According to r2SCAN+rVV10, AgCu2SbTe4 (space group #121) has an interband ε2 (0.5 eV) of 25, an interband ε2 (0.75 eV) of 27, an interband ε2 (1 eV) of 13, an interband ε2 (1.25 eV) of 7.3, an interband ε2 (1.5 eV) of 5.7 and an interband ε2 (2 eV) of 14.

According to r2SCAN meta-GGA, La2YCu2Ga2 (space group #166) has an interband ε2 (3 eV) of 11 and an interband ε2 (5 eV) of 8.9.

At the r2SCAN meta-GGA level, VWRu2 (space group P4/mmm) shows an interband ε2 (3 eV) of 33 and an interband ε2 (5 eV) of 13.

According to r2SCAN meta-GGA, Pt4AgZn8 (space group #25) has an interband ε2 (3 eV) of 11 and an interband ε2 (5 eV) of 6.8.

According to r2SCAN meta-GGA, Pr2Pt2In (space group P4/mbm) has an interband ε2 (3 eV) of 15 and an interband ε2 (5 eV) of 6.4.

According to r2SCAN meta-GGA, La6ScMg5 (space group #65) has an interband ε2 (3 eV) of 9.7 and an interband ε2 (5 eV) of 3.0.

According to r2SCAN meta-GGA, HfRhGe (space group #189) has an interband ε2 (3 eV) of 18 and an interband ε2 (5 eV) of 10.

According to r2SCAN meta-GGA, Sc4MgAl3 (space group #123) has an interband ε2 (3 eV) of 11 and an interband ε2 (5 eV) of 6.6.

According to r2SCAN meta-GGA, Pd14ZnBi (space group #123) has an interband ε2 (3 eV) of 11 and an interband ε2 (5 eV) of 5.6.

At the r2SCAN meta-GGA level, Ba2Zn5In (space group Cmcm) shows an interband ε2 (0.5 eV) of 95, an interband ε2 (0.75 eV) of 63, an interband ε2 (1 eV) of 38, an interband ε2 (1.25 eV) of 30, an interband ε2 (1.5 eV) of 21 and an interband ε2 (2 eV) of 11.

According to r2SCAN meta-GGA, Ni2AuSe4 (space group #2) has an interband ε2 (3 eV) of 5.4 and an interband ε2 (5 eV) of 5.6.

According to r2SCAN meta-GGA, Zn4InSn (space group #216) has an interband ε2 (3 eV) of 3.6 and an interband ε2 (5 eV) of 0.83.

According to r2SCAN meta-GGA, Pd6Au5Bi (space group #71) has an interband ε2 (3 eV) of 11 and an interband ε2 (5 eV) of 6.0.

According to r2SCAN+rVV10, Ba5GaBr5 (space group #12) has an interband ε2 (3 eV) of 1.9 and an interband ε2 (5 eV) of 1.8.

At the r2SCAN meta-GGA level, La2TiIr3Ge4 (space group P-4m2) shows an interband ε2 (3 eV) of 10 and an interband ε2 (5 eV) of 9.1.

According to r2SCAN meta-GGA, Zr4Au3 (space group #139) has an interband ε2 (0.5 eV) of 60, an interband ε2 (0.75 eV) of 32, an interband ε2 (1 eV) of 24, an interband ε2 (1.25 eV) of 27, an interband ε2 (1.5 eV) of 30 and an interband ε2 (2 eV) of 22.